{"formula": "fluorite-type SiO2", "sg": "Fm-3m", "xc": "MACE-MPA-0+D3(BJ) (machine-learned potential)", "energy per atom referenced to the P3221 structure [meV atom⁻¹]": 1052}
{"formula": "rutile germania", "xc": "PBE", "remark": "doubtful", "energy per atom referenced to the P3221 structure [meV atom⁻¹]": -31.98}